First-principles data

Formula  Space group  Functional  Result
SrPdGa  Pbcm  DFT (r2SCAN)  resistivity times mean free path along worst axis 70.0 ×10⁻¹⁶ Ω m²
BaAuO2  P63/mmc  DFT (r2SCAN)  resistivity times mean free path along worst axis 63.1 ×10⁻¹⁶ Ω m²; spin polarisation of current -100 %
Ba2CuSbO6  I4/mmm, No. 139  DFT (r2SCAN)  resistivity times mean free path along worst axis 596 ×10⁻¹⁶ Ω m²
MgNi2  P63/mmc, No. 194  DFT (r2SCAN)  resistivity times mean free path along worst axis 13.8 ×10⁻¹⁶ Ω m²; spin polarisation of current 47 %
NaEuVO4  Cmcm  DFT (r2SCAN)  resistivity times mean free path along worst axis 856 ×10⁻¹⁶ Ω m²; spin polarisation of current 100 %
EuRuRhGe2  I-4m2  DFT (r2SCAN)  resistivity times mean free path along worst axis 20.2 ×10⁻¹⁶ Ω m²; spin polarisation of current -20 %
ordered Hf0.125Zr0.625Ti0.25  Immm, No. 71  DFT (r2SCAN)  resistivity times mean free path along worst axis 20.6 ×10⁻¹⁶ Ω m²
Ti6Fe5Zn  Immm, No. 71  DFT (r2SCAN)  resistivity times mean free path along worst axis 16.5 ×10⁻¹⁶ Ω m²; spin polarisation of current 52 %
LaPdCd2  Cmcm, No. 63  DFT (r2SCAN)  resistivity times mean free path along worst axis 41.3 ×10⁻¹⁶ Ω m²
Ba2Au4Ge3Bi  P-4m2, No. 115  DFT (r2SCAN)  resistivity times mean free path along worst axis 36.8 ×10⁻¹⁶ Ω m²
La5Au2Sn  I4/mcm  DFT (r2SCAN)  resistivity times mean free path along worst axis 36.1 ×10⁻¹⁶ Ω m²; spin polarisation of current -12 %
PdAg2Au3  Fddd, No. 70  DFT (r2SCAN)  resistivity times mean free path along worst axis 13.2 ×10⁻¹⁶ Ω m²